Compound	Space group	Case	Method	Result
Sc2Mn3Co	C2/m	double counting: fixed, bands: pbesol, kelvin: 600	PBEsol+DMFT at 600 K with a fixed double counting, paramagnetic	paramagnet's gap by DMFT 0.0 eV; lasting local moment by DMFT 2.12 μB; instantaneous local moment by DMFT 2.82 μB
orthorhombic CaMgGe2	Cmcm	-	r²SCAN	net moment 0.0 μB per atom
HfRu2Te6	Pm	-	r2SCAN+rVV10	density 8.36 g/cm³; energy above competing phases 35 meV/atom; cohesive energy 4.47 eV/atom; states at Fermi level 0.10 per eV per atom
rhombohedral Ra2Ni2O5	R32	-	r2SCAN+U	volume 19 Å³ per atom